When triclinic C10CdMn2O10 (space group P-1) is calculated with TASK, the directionally averaged hole effective mass (harmonic mean) is 3.572 m₀.

When Zn3In2Se6 (space group R3) (+0.75% uniaxial strain along [11-20]) is calculated with DFT (PBEsol), the directionally averaged hole effective mass (harmonic mean) is 0.297 m₀, the energy relative to the unstrained structure is 0.225 meV atom⁻¹ and the stress along the uniaxial loading direction (positive for tension) is 0.438 GPa.

When Mg5S2SeTe2 (space group Cm) is calculated with DFT (PBEsol), the directionally averaged hole effective mass (harmonic mean) is 0.591 m₀.

When rhombohedral fluorine (space group R-3m) (at p = 8 GPa) is calculated with DFT-LDA (remark: doubtful), the directionally averaged hole effective mass (harmonic mean) is 2.520 m₀.